Computed values

| compound | system | functional | remark | zirconium-91 principal hyperfine coupling (smallest in magnitude) [MHz] | zirconium-91 principal hyperfine coupling (intermediate in magnitude) [MHz] | ⁹¹Zr hyperfine interaction tensor eigenvalue of greatest magnitude [MHz] |
|---|---|---|---|---|---|---|
| monoclinic ZrO2 | Ga(Zr)-Hf(Zr), charge 0, spin 1/2, about C1 symmetry, nucleus: Zr with 7 O at 2.03 to 2.28 Å, 2.28 Å from the atom with the most spin | HSE06 | a lower, rearranged state exists; the isotropic part is numerically unsure by about 3 MHz; the isotropic part lacks core polarization | 8.87 | 9.39 | 11.0 |